Relaxed structures from a DFT study of Mo((CH3)3CN)2Cl2 adsorbed on Mo(110) precovered with 14.3 Al per nm²

They can include metastable forms and reference structures, such as a clean host or a free molecule. Learned potentials proposed many of the starting structures, and made any amorphous part.

A slab (Al25C8Cl2H18Mo101N2), relaxed in rev-vdW-DF2 with the first 50 atoms held:
156
Lattice="13.6343 0 0 -4.5448 12.8545 0 0 0 27.5" pbc="T T F"
Mo 0 0 6
Mo 2.727 0 6
Mo 5.454 0 6
Mo 8.181 0 6
Mo 10.907 0 6
Mo -0.909 2.571 6
Mo 1.818 2.571 6
Mo 4.545 2.571 6
Mo 7.272 2.571 6
Mo 9.998 2.571 6
Mo -1.818 5.142 6
Mo 0.909 5.142 6
Mo 3.636 5.142 6
Mo 6.363 5.142 6
Mo 9.089 5.142 6
Mo -2.727 7.713 6
Mo 0 7.713 6
Mo 2.727 7.713 6
Mo 5.454 7.713 6
Mo 8.181 7.713 6
Mo -3.636 10.284 6
Mo -0.909 10.284 6
Mo 1.818 10.284 6
Mo 4.545 10.284 6
Mo 7.272 10.284 6
Mo 0.909 1.286 8.226
Mo 3.636 1.286 8.226
Mo 6.363 1.286 8.226
Mo 9.089 1.286 8.226
Mo 11.816 1.286 8.226
Mo 0 3.856 8.226
Mo 2.727 3.856 8.226
Mo 5.454 3.856 8.226
Mo 8.181 3.856 8.226
Mo 10.907 3.856 8.226
Mo -0.909 6.427 8.226
Mo 1.818 6.427 8.226
Mo 4.545 6.427 8.226
Mo 7.272 6.427 8.226
Mo 9.999 6.427 8.226
Mo -1.818 8.998 8.226
Mo 0.909 8.998 8.226
Mo 3.636 8.998 8.226
Mo 6.363 8.998 8.226
Mo 9.089 8.998 8.226
Mo -2.727 11.569 8.226
Mo 0 11.569 8.226
Mo 2.727 11.569 8.226
Mo 5.454 11.569 8.226
Mo 8.181 11.569 8.226
Mo 5.446 0.012 10.43
Mo 8.182 0.016 10.426
Mo 10.903 -0.001 10.421
Mo 4.534 2.586 10.432
Mo 7.262 2.579 10.432
Mo 9.997 2.581 10.443
Mo 12.72 2.566 10.448
Mo 6.344 5.149 10.438
Mo 9.082 5.138 10.428
Mo 3.622 5.156 10.45
Mo 5.439 7.725 10.445
Mo 8.183 7.713 10.43
Mo 4.544 10.293 10.439
Mo 7.274 10.285 10.437
Mo -1.822 12.847 10.435
Mo 9.089 12.848 10.447
Mo 1.791 2.581 10.451
Mo -1.809 5.127 10.476
Mo 0.897 5.137 10.459
Mo -2.72 7.706 10.456
Mo 0 7.714 10.476
Mo 2.717 7.727 10.467
Mo -3.62 10.271 10.458
Mo -0.897 10.275 10.465
Mo 1.823 10.293 10.451
Mo 0.89 1.238 12.635
Mo 3.623 1.309 12.602
Mo 9.086 1.315 12.646
Mo 11.782 1.272 12.609
Mo 2.704 3.877 12.615
Mo 8.155 3.865 12.626
Mo -0.939 6.338 12.648
Mo 7.244 6.434 12.608
Mo 6.377 9.021 12.623
Mo 9.09 8.974 12.627
Mo 0.005 11.617 12.648
Mo 2.737 11.643 12.59
Mo 5.453 11.579 12.635
Mo 6.349 1.305 12.655
Mo 5.435 3.866 12.652
Mo 10.906 3.856 12.672
Mo 1.804 6.421 12.688
Mo 4.531 6.439 12.677
Mo 9.976 6.402 12.655
Mo 3.667 9.022 12.71
Mo 0.965 9.067 12.709
Mo -2.702 11.557 12.66
Mo 8.197 11.556 12.658
Mo -0.002 3.82 12.819
Mo -1.784 8.97 12.751
Al 0.199 7.589 14.627
Al 2.11 2.406 14.707
Al 6.702 4.932 14.847
Al 8.482 7.373 14.819
Al 5.813 7.503 14.825
Al -3.276 9.925 14.841
Al 2.315 10.207 14.834
Al 4.022 12.602 14.847
Al 6.783 12.562 14.849
Al -1.422 12.758 14.847
Al -0.617 2.018 14.871
Al 4.856 2.302 14.863
Al 10.368 2.274 14.903
Al 7.631 2.353 14.861
Al 9.433 4.819 14.851
Al 3.954 4.853 14.878
Al -2.445 7.244 14.893
Al 3.014 7.452 14.86
Al 7.687 9.968 14.886
Al 5.017 10.09 14.903
Al -0.493 10.179 14.898
Al 1.297 12.637 14.911
Al 1.224 5.069 15.033
Al -4.102 12.453 14.953
Al -1.405 4.626 15.183
N 0.044 4.977 16.628
Mo -0.997 6.753 16.915
Cl 2.708 7.897 17.01
H 1.216 2.421 17.117
Cl -0.619 9.242 17.163
H 2.425 3.712 17.445
H 8.785 5.854 17.633
H 9.293 8.351 17.706
H 12.47 2.717 17.777
C 1.493 3.245 17.799
C 0.364 4.266 17.943
N -2.275 6.617 18.11
C -0.884 3.537 18.457
H 11.9 4.227 18.543
H 1.727 5.838 18.616
C 9.151 5.757 18.666
C 9.638 8.235 18.744
H 1.7 2.782 18.778
H 9.562 4.744 18.793
H 10.401 9.001 18.94
C 0.835 5.307 18.977
C 10.211 6.828 18.968
H 0.046 6.044 19.201
H 8.295 5.877 19.347
H -0.685 3.103 19.449
H 8.782 8.406 19.415
H 1.089 4.806 19.924
C 10.711 6.682 20.419
H 11.128 5.678 20.588
H -2.143 7.427 20.632
H 9.876 6.837 21.117

A slab (Al25C8Cl2H18Mo101N2), relaxed in rev-vdW-DF2 with the first 50 atoms held:
156
Lattice="13.6343 0 0 -4.5448 12.8545 0 0 0 27.5" pbc="T T F"
Mo 0 0 6
Mo 2.727 0 6
Mo 5.454 0 6
Mo 8.181 0 6
Mo 10.907 0 6
Mo -0.909 2.571 6
Mo 1.818 2.571 6
Mo 4.545 2.571 6
Mo 7.272 2.571 6
Mo 9.998 2.571 6
Mo -1.818 5.142 6
Mo 0.909 5.142 6
Mo 3.636 5.142 6
Mo 6.363 5.142 6
Mo 9.089 5.142 6
Mo -2.727 7.713 6
Mo 0 7.713 6
Mo 2.727 7.713 6
Mo 5.454 7.713 6
Mo 8.181 7.713 6
Mo -3.636 10.284 6
Mo -0.909 10.284 6
Mo 1.818 10.284 6
Mo 4.545 10.284 6
Mo 7.272 10.284 6
Mo 0.909 1.286 8.226
Mo 3.636 1.286 8.226
Mo 6.363 1.286 8.226
Mo 9.089 1.286 8.226
Mo 11.816 1.286 8.226
Mo 0 3.856 8.226
Mo 2.727 3.856 8.226
Mo 5.454 3.856 8.226
Mo 8.181 3.856 8.226
Mo 10.907 3.856 8.226
Mo -0.909 6.427 8.226
Mo 1.818 6.427 8.226
Mo 4.545 6.427 8.226
Mo 7.272 6.427 8.226
Mo 9.999 6.427 8.226
Mo -1.818 8.998 8.226
Mo 0.909 8.998 8.226
Mo 3.636 8.998 8.226
Mo 6.363 8.998 8.226
Mo 9.089 8.998 8.226
Mo -2.727 11.569 8.226
Mo 0 11.569 8.226
Mo 2.727 11.569 8.226
Mo 5.454 11.569 8.226
Mo 8.181 11.569 8.226
Mo 2.729 0.012 10.443
Mo 5.452 0.012 10.441
Mo -0.904 2.567 10.434
Mo 1.808 2.57 10.441
Mo 4.544 2.584 10.426
Mo 7.267 2.566 10.431
Mo 9.986 2.563 10.431
Mo 9.079 5.142 10.438
Mo 0.897 5.155 10.442
Mo 3.627 5.155 10.425
Mo 11.801 5.158 10.449
Mo 2.716 7.718 10.439
Mo 5.452 7.715 10.448
Mo 1.809 10.294 10.436
Mo 4.55 10.284 10.446
Mo 0.007 0 10.462
Mo 8.185 -0.001 10.451
Mo 6.36 5.154 10.452
Mo -0.012 7.717 10.453
Mo 8.176 7.694 10.459
Mo 10.903 7.704 10.456
Mo -3.636 10.285 10.462
Mo -0.919 10.294 10.451
Mo 7.272 10.288 10.46
Mo 6.37 12.844 10.455
Mo 11.835 1.301 12.619
Mo 3.639 1.351 12.601
Mo 8.141 3.829 12.61
Mo 10.875 3.828 12.582
Mo -0.014 3.852 12.625
Mo 2.71 3.897 12.625
Mo 5.437 3.867 12.638
Mo 4.541 6.442 12.649
Mo 9.037 8.918 12.594
Mo 0.898 9.021 12.639
Mo 3.611 9.009 12.626
Mo 2.719 11.579 12.638
Mo 0.917 1.3 12.701
Mo 6.364 1.284 12.67
Mo 9.106 1.268 12.68
Mo -0.915 6.418 12.67
Mo 7.271 6.41 12.687
Mo 1.811 6.454 12.662
Mo -1.795 8.969 12.701
Mo 6.345 8.988 12.704
Mo -2.699 11.619 12.665
Mo 0.011 11.596 12.657
Mo 5.452 11.555 12.656
Mo 8.223 11.581 12.732
Mo 10.009 6.405 12.77
Al -3.382 10.026 14.531
Al 9.347 4.733 14.789
Al -1.565 4.794 14.754
Al 1.166 4.94 14.837
Al 3.945 4.873 14.847
Al -0.61 10.113 14.837
Al 6.697 12.673 14.805
Al -1.487 12.802 14.774
Al -0.465 2.269 14.884
Al 4.962 2.3 14.883
Al 7.732 2.283 14.898
Al 10.484 2.354 14.892
Al 2.245 2.478 14.873
Al 6.663 4.778 14.897
Al 5.859 7.362 14.91
Al 0.406 7.537 14.886
Al 3.147 7.485 14.884
Al 4.851 9.927 14.866
Al 2.143 10.03 14.868
Al 7.629 10.018 14.85
Al 3.983 12.506 14.893
Al 1.256 12.574 14.912
Al -2.306 7.505 15.045
Al 8.688 7.441 15.058
Al -4.242 12.361 15.309
N 10.006 7.738 16.538
Mo 9.356 9.863 16.827
Cl -1.596 10.194 16.972
N 9.358 11.755 17.149
H 11.397 5.315 17.212
H 8.888 5.272 17.371
H 1.437 1.387 17.544
Cl 7.151 9.34 17.59
H -1.313 6.758 17.729
H 12.563 1.187 17.75
C 11.425 6.15 17.932
C 10.148 6.993 17.867
H 7.993 6.662 18.048
C 8.932 6.091 18.109
H 2.508 0.111 18.186
C 1.564 0.652 18.354
C -4.168 12.538 18.402
C 12.697 0.465 18.57
H 7.292 12.633 18.571
H 11.535 5.704 18.934
H -2.526 8.649 18.939
C 10.225 8.002 19.026
H 8.991 5.629 19.108
H 9.313 8.618 19.094
H 1.642 1.205 19.303
H 12.709 1.02 19.521
H -3.061 11.009 19.503
C -3.994 11.584 19.595
H 8.79 10.889 19.665
H 10.302 7.462 19.984
H -3.946 12.157 20.533

A slab (Al25C8Cl2H18Mo101N2), relaxed in rev-vdW-DF2 with the first 50 atoms held:
156
Lattice="13.6343 0 0 -4.5448 12.8545 0 0 0 27.5" pbc="T T F"
Mo 0 0 6
Mo 2.727 0 6
Mo 5.454 0 6
Mo 8.181 0 6
Mo 10.907 0 6
Mo -0.909 2.571 6
Mo 1.818 2.571 6
Mo 4.545 2.571 6
Mo 7.272 2.571 6
Mo 9.998 2.571 6
Mo -1.818 5.142 6
Mo 0.909 5.142 6
Mo 3.636 5.142 6
Mo 6.363 5.142 6
Mo 9.089 5.142 6
Mo -2.727 7.713 6
Mo 0 7.713 6
Mo 2.727 7.713 6
Mo 5.454 7.713 6
Mo 8.181 7.713 6
Mo -3.636 10.284 6
Mo -0.909 10.284 6
Mo 1.818 10.284 6
Mo 4.545 10.284 6
Mo 7.272 10.284 6
Mo 0.909 1.286 8.226
Mo 3.636 1.286 8.226
Mo 6.363 1.286 8.226
Mo 9.089 1.286 8.226
Mo 11.816 1.286 8.226
Mo 0 3.856 8.226
Mo 2.727 3.856 8.226
Mo 5.454 3.856 8.226
Mo 8.181 3.856 8.226
Mo 10.907 3.856 8.226
Mo -0.909 6.427 8.226
Mo 1.818 6.427 8.226
Mo 4.545 6.427 8.226
Mo 7.272 6.427 8.226
Mo 9.999 6.427 8.226
Mo -1.818 8.998 8.226
Mo 0.909 8.998 8.226
Mo 3.636 8.998 8.226
Mo 6.363 8.998 8.226
Mo 9.089 8.998 8.226
Mo -2.727 11.569 8.226
Mo 0 11.569 8.226
Mo 2.727 11.569 8.226
Mo 5.454 11.569 8.226
Mo 8.181 11.569 8.226
Mo 5.447 0.008 10.425
Mo 1.815 2.577 10.446
Mo 4.548 2.578 10.425
Mo 3.637 5.149 10.425
Mo 11.813 5.146 10.433
Mo 0.908 5.155 10.426
Mo -0.005 7.726 10.423
Mo 2.716 7.714 10.419
Mo 5.449 7.705 10.43
Mo 8.167 7.706 10.428
Mo 10.895 7.722 10.421
Mo -0.933 10.302 10.439
Mo 1.801 10.284 10.418
Mo 4.534 10.28 10.435
Mo 9.974 10.307 10.449
Mo 2.706 0.014 10.454
Mo 8.194 -0.001 10.452
Mo 13.629 0.007 10.488
Mo -0.907 2.566 10.482
Mo 7.301 2.561 10.468
Mo 10.013 2.557 10.492
Mo 6.377 5.131 10.454
Mo 9.096 5.126 10.456
Mo 7.255 10.296 10.453
Mo 6.367 12.852 10.501
Mo 3.657 1.321 12.626
Mo 6.357 1.274 12.619
Mo 0.009 3.9 12.63
Mo 2.743 3.887 12.611
Mo 5.466 3.857 12.637
Mo 1.798 6.431 12.625
Mo 4.542 6.428 12.636
Mo -0.919 6.471 12.609
Mo 10.003 6.462 12.61
Mo -1.848 9.009 12.614
Mo 0.88 9.013 12.642
Mo 3.598 8.987 12.611
Mo 6.326 8.95 12.619
Mo 9.04 8.979 12.591
Mo -0.027 11.591 12.622
Mo 2.669 11.555 12.591
Mo 0.948 1.321 12.744
Mo 11.861 1.271 12.749
Mo 8.204 3.825 12.714
Mo 10.938 3.877 12.703
Mo 7.284 6.403 12.675
Mo 5.412 11.498 12.68
Mo -2.748 11.588 12.705
Mo 9.127 1.238 12.805
Mo 8.183 11.548 12.777
Al -3.414 9.984 14.749
Al 4.064 4.858 14.85
Al -1.394 5.037 14.841
Al 9.5 5.036 14.819
Al 3.129 7.435 14.846
Al 7.51 9.916 14.839
Al 2.153 10.015 14.848
Al -0.621 10.058 14.829
Al 3.819 12.35 14.85
Al 6.535 12.54 14.797
Al 1.203 12.573 14.84
Al -1.464 12.689 14.83
Al 7.637 2.133 14.898
Al 5.003 2.314 14.874
Al 2.365 2.43 14.896
Al 10.541 2.448 14.906
Al -0.343 2.576 14.89
Al 6.788 4.732 14.928
Al 1.338 4.922 14.853
Al 5.885 7.33 14.904
Al -2.329 7.519 14.869
Al 0.381 7.464 14.864
Al 8.609 7.519 14.876
Al 4.827 9.825 14.884
Al -4.2 12.704 15.061
N 0.068 0.057 16.925
Mo 12.363 1.474 16.985
Cl 9.905 2.703 17.092
Cl 6.074 12.411 17.069
H -2.529 10.891 17.172
H 9.479 10.27 17.614
H 2.683 0.375 17.738
H 0.926 4.841 17.694
H -1.578 5.253 17.859
C -3.33 10.929 17.928
N -0.708 2.704 18.089
C -3.821 12.361 18.148
C 1.914 0.399 18.527
H 1.586 1.439 18.655
H 1.721 3.642 18.746
C 0.925 4.398 18.701
C -1.544 4.857 18.886
H -2.909 10.525 18.863
C -0.45 3.784 19.017
H 11.102 4.444 19.128
H 7.966 11.647 19.074
C 8.803 12.318 19.312
H 1.151 5.192 19.428
H 2.373 0.052 19.466
H 12.946 0.464 19.53
H -1.329 5.691 19.572
H 9.299 11.944 20.221
C -0.454 3.204 20.443
H 0.341 2.456 20.566
H 12.212 2.73 20.662
H -0.288 4.012 21.171

A slab (Al25C8Cl2H18Mo101N2), relaxed in rev-vdW-DF2 with the first 50 atoms held:
156
Lattice="13.6343 0 0 -4.5448 12.8545 0 0 0 27.5" pbc="T T F"
Mo 0 0 6
Mo 2.727 0 6
Mo 5.454 0 6
Mo 8.181 0 6
Mo 10.907 0 6
Mo -0.909 2.571 6
Mo 1.818 2.571 6
Mo 4.545 2.571 6
Mo 7.272 2.571 6
Mo 9.998 2.571 6
Mo -1.818 5.142 6
Mo 0.909 5.142 6
Mo 3.636 5.142 6
Mo 6.363 5.142 6
Mo 9.089 5.142 6
Mo -2.727 7.713 6
Mo 0 7.713 6
Mo 2.727 7.713 6
Mo 5.454 7.713 6
Mo 8.181 7.713 6
Mo -3.636 10.284 6
Mo -0.909 10.284 6
Mo 1.818 10.284 6
Mo 4.545 10.284 6
Mo 7.272 10.284 6
Mo 0.909 1.286 8.226
Mo 3.636 1.286 8.226
Mo 6.363 1.286 8.226
Mo 9.089 1.286 8.226
Mo 11.816 1.286 8.226
Mo 0 3.856 8.226
Mo 2.727 3.856 8.226
Mo 5.454 3.856 8.226
Mo 8.181 3.856 8.226
Mo 10.907 3.856 8.226
Mo -0.909 6.427 8.226
Mo 1.818 6.427 8.226
Mo 4.545 6.427 8.226
Mo 7.272 6.427 8.226
Mo 9.999 6.427 8.226
Mo -1.818 8.998 8.226
Mo 0.909 8.998 8.226
Mo 3.636 8.998 8.226
Mo 6.363 8.998 8.226
Mo 9.089 8.998 8.226
Mo -2.727 11.569 8.226
Mo 0 11.569 8.226
Mo 2.727 11.569 8.226
Mo 5.454 11.569 8.226
Mo 8.181 11.569 8.226
Mo -0.906 2.585 10.433
Mo 1.816 2.577 10.439
Mo 4.543 2.569 10.427
Mo 7.285 2.563 10.449
Mo 3.628 5.137 10.418
Mo 6.367 5.137 10.445
Mo 9.075 5.135 10.437
Mo 0.909 5.153 10.422
Mo 11.806 5.158 10.413
Mo -0.009 7.721 10.423
Mo 2.723 7.713 10.435
Mo 10.883 7.734 10.425
Mo -0.921 10.301 10.438
Mo 1.823 10.29 10.444
Mo 9.978 10.302 10.447
Mo 0.921 12.846 10.446
Mo -0.006 0.015 10.457
Mo 2.724 0.008 10.451
Mo 10 2.556 10.455
Mo 5.444 7.71 10.459
Mo 8.153 7.721 10.464
Mo 4.553 10.271 10.49
Mo 7.256 10.283 10.475
Mo 3.653 12.842 10.481
Mo 6.367 12.846 10.472
Mo 3.646 1.299 12.637
Mo 6.362 1.28 12.624
Mo 5.456 3.846 12.623
Mo -0.004 3.913 12.6
Mo 2.711 3.853 12.641
Mo 10.917 3.924 12.599
Mo 1.796 6.427 12.626
Mo 4.526 6.395 12.618
Mo -0.927 6.468 12.63
Mo 9.98 6.452 12.61
Mo -1.845 9.023 12.622
Mo 0.86 8.992 12.592
Mo -2.708 11.614 12.646
Mo 0.934 1.318 12.679
Mo 9.126 1.256 12.706
Mo 11.853 1.346 12.666
Mo 8.196 3.809 12.691
Mo 7.253 6.367 12.668
Mo 3.608 8.978 12.672
Mo 9.067 9.022 12.653
Mo 0.012 11.573 12.669
Mo 2.76 11.573 12.725
Mo 8.19 11.621 12.688
Mo 6.327 8.934 12.778
Mo 5.425 11.485 12.752
Al 11.076 0.035 14.721
Al 2.03 9.937 14.745
Al 4.99 2.279 14.846
Al -0.492 2.487 14.831
Al 10.366 2.59 14.795
Al 4.056 4.816 14.838
Al 9.444 5.071 14.841
Al 3.095 7.345 14.827
Al 8.483 7.552 14.774
Al -3.285 10.057 14.804
Al 7.542 10.204 14.772
Al 7.694 1.923 14.94
Al 2.26 2.297 14.923
Al 1.294 4.846 14.865
Al -1.464 4.951 14.851
Al 0.367 7.433 14.86
Al -2.415 7.497 14.852
Al -0.615 9.975 14.87
Al -1.389 12.601 14.888
Al 1.369 12.604 14.872
Al -4.182 12.663 14.874
Al 6.777 4.55 14.96
Al 5.791 7.074 14.975
Al 4.797 9.535 15.127
Al 4.011 12.14 15.326
N 4.474 10.694 16.677
Mo 6.17 11.942 16.991
Cl 7.575 9.806 17.077
Cl 8.716 12.83 17.079
H 2.129 9.087 17.201
H 8.929 2.832 17.594
H 3.602 8.151 17.599
H 1.987 11.508 17.702
H 11.463 2.839 17.826
N 10.23 0.452 17.95
C 2.977 9.006 17.9
C 3.786 10.301 17.984
C 2.831 11.426 18.405
H 3.35 12.393 18.434
H 7.93 1.729 18.576
C 8.835 2.354 18.58
C 11.338 2.426 18.838
H 5.498 9.234 18.832
C 10.09 1.531 18.909
H 2.549 8.782 18.89
H 12.244 1.861 19.094
C 4.842 10.079 19.082
H 5.467 10.973 19.249
H 8.708 3.146 19.334
H 2.418 11.221 19.405
H 11.229 3.263 19.544
H 4.339 9.855 20.036
C 9.968 0.913 20.314
H 9.074 0.278 20.39
H 10.854 0.304 20.545
H 9.889 1.715 21.063

A slab (Al25Mo100), relaxed in rev-vdW-DF2 with the first 50 atoms held:
125
Lattice="13.6343 0 0 -4.5448 12.8545 0 0 0 27.5" pbc="T T F"
Mo 0 0 6
Mo 2.727 0 6
Mo 5.454 0 6
Mo 8.181 0 6
Mo 10.907 0 6
Mo -0.909 2.571 6
Mo 1.818 2.571 6
Mo 4.545 2.571 6
Mo 7.272 2.571 6
Mo 9.998 2.571 6
Mo -1.818 5.142 6
Mo 0.909 5.142 6
Mo 3.636 5.142 6
Mo 6.363 5.142 6
Mo 9.089 5.142 6
Mo -2.727 7.713 6
Mo 0 7.713 6
Mo 2.727 7.713 6
Mo 5.454 7.713 6
Mo 8.181 7.713 6
Mo -3.636 10.284 6
Mo -0.909 10.284 6
Mo 1.818 10.284 6
Mo 4.545 10.284 6
Mo 7.272 10.284 6
Mo 0.909 1.286 8.226
Mo 3.636 1.286 8.226
Mo 6.363 1.286 8.226
Mo 9.089 1.286 8.226
Mo 11.816 1.286 8.226
Mo 0 3.856 8.226
Mo 2.727 3.856 8.226
Mo 5.454 3.856 8.226
Mo 8.181 3.856 8.226
Mo 10.907 3.856 8.226
Mo -0.909 6.427 8.226
Mo 1.818 6.427 8.226
Mo 4.545 6.427 8.226
Mo 7.272 6.427 8.226
Mo 9.999 6.427 8.226
Mo -1.818 8.998 8.226
Mo 0.909 8.998 8.226
Mo 3.636 8.998 8.226
Mo 6.363 8.998 8.226
Mo 9.089 8.998 8.226
Mo -2.727 11.569 8.226
Mo 0 11.569 8.226
Mo 2.727 11.569 8.226
Mo 5.454 11.569 8.226
Mo 8.181 11.569 8.226
Mo 2.723 0.003 10.445
Mo 5.449 0.003 10.444
Mo 8.177 0.003 10.445
Mo 10.903 0.003 10.445
Mo 13.63 0.003 10.445
Mo 1.814 2.573 10.446
Mo 4.54 2.574 10.444
Mo 7.268 2.574 10.444
Mo 9.993 2.573 10.445
Mo 12.721 2.574 10.444
Mo 0.905 5.144 10.445
Mo 3.631 5.144 10.444
Mo 6.359 5.145 10.445
Mo 9.085 5.144 10.444
Mo 11.813 5.145 10.444
Mo -0.004 7.715 10.445
Mo 2.723 7.715 10.445
Mo 5.451 7.716 10.445
Mo 8.176 7.715 10.444
Mo 10.904 7.716 10.444
Mo -0.913 10.286 10.445
Mo 1.814 10.287 10.445
Mo 4.541 10.286 10.445
Mo 7.267 10.286 10.445
Mo 9.994 10.287 10.444
Mo 0.904 1.288 12.657
Mo 3.63 1.289 12.655
Mo 6.357 1.29 12.653
Mo 9.084 1.287 12.657
Mo 11.81 1.291 12.653
Mo -0.005 3.86 12.656
Mo 2.722 3.859 12.656
Mo 5.449 3.861 12.654
Mo 8.176 3.859 12.657
Mo 10.902 3.861 12.654
Mo -0.914 6.43 12.655
Mo 1.813 6.431 12.656
Mo 4.54 6.432 12.654
Mo 7.268 6.429 12.657
Mo 9.993 6.433 12.653
Mo -1.822 9.001 12.656
Mo 0.904 9.002 12.656
Mo 3.631 9.002 12.655
Mo 6.359 9 12.658
Mo 9.084 9.002 12.653
Mo -2.733 11.572 12.656
Mo -0.006 11.572 12.655
Mo 2.721 11.573 12.654
Mo 5.448 11.571 12.656
Mo 8.175 11.574 12.654
Al -0.502 2.279 14.887
Al 2.224 2.282 14.888
Al 4.952 2.288 14.884
Al 7.678 2.276 14.889
Al 10.406 2.29 14.884
Al 6.771 4.848 14.889
Al -1.41 4.851 14.887
Al 1.316 4.854 14.887
Al 4.043 4.859 14.884
Al 9.498 4.861 14.884
Al -2.32 7.42 14.886
Al 0.406 7.425 14.886
Al 3.133 7.43 14.885
Al 5.86 7.417 14.889
Al 8.587 7.431 14.883
Al -3.228 9.991 14.887
Al -0.502 9.996 14.888
Al 2.225 10.001 14.886
Al 4.953 9.989 14.888
Al 7.679 10.003 14.884
Al -4.14 12.562 14.888
Al -1.413 12.565 14.886
Al 1.314 12.572 14.883
Al 4.041 12.559 14.89
Al 6.767 12.574 14.883
